With r2SCAN, we obtain for diffusion of the Cl$_{O}$-V$_{O}$ complex in rutile germanium dioxide (q=+3) (remark: The guest and the vacancy have formal charges of one sign, so they may repel, and be kept together only by the definition) a migration barrier for 3D diffusion of 1.84 eV and a highest transition-state energy among solute hops of 0.53 eV.
Calculations on Zn vacancy (V$_{Zn}$) diffusion in zinc diarsenide (P2$_1$/c, no. 14) (path: the easiest) with r2SCAN on a learned potential's paths yield a diffusion barrier of 1.27 eV.
With r2SCAN, we obtain for Al migration by the vacancy mechanism in Y2O3 (Ia-3) (bixbyite, on Y's site, paired with a vacancy of Y, charge -3) a migration barrier for 3D diffusion of 2.20 eV and a highest transition-state energy among solute hops of 1.79 eV.
With RPA+ on r2SCAN's orbitals, we obtain for Zn migration by the interstitial mechanism in Al2O3 (θ-phase, charge +2) (remark: this method missed its lab check) a migration energy barrier in the [0 1 0] direction of 0.92 eV.